DFT results

crystal	space group	system	functional	result
monoclinic Mg<sub>2</sub>CdZn<sub>2</sub>Se<sub>5</sub>	C2	temperature: 900, bands: hse06, carriers: electrons, doping: 19	strained cells' levels (r2SCAN, without spin-orbit coupling)	electrons' deformation potential 4.4 eV
monoclinic NiRuSe<sub>4</sub>	P2<sub>1</sub>/c	-	PBEsol	bulk modulus 127 GPa
chalcopyrite BeSiAs<sub>2</sub>	I-42d	-	r2SCAN	volume 19.0 Å³/atom
perovskite CaPbO<sub>3</sub>	-	-	HSE06	calculated least direct gap 1.71 eV
orthorhombic CuSnIrS<sub>4</sub>	Imma	-	r2SCAN+rVV10	lattice thermal conductivity in its best direction at 300 K by the Boltzmann equation in r2SCAN 10.67 W/(m K)
monoclinic CaSbO<sub>2</sub>Cl	P2<sub>1</sub>/m	-	r2SCAN+rVV10	density 4.07 g/cm³; energy above competing phases -40 meV/atom; cohesive energy 4.74 eV/atom
orthorhombic Ta<sub>13</sub>W<sub>3</sub>	Amm2	(001) slab	r2SCAN	surface energy 2.73 J/m2
rhombohedral LuInO<sub>3</sub>	R-3	-	DD-RSH-CAM with spin-orbit coupling	calculated excess of the least direct gap over the band gap by DD-RSH-CAM 0.16 eV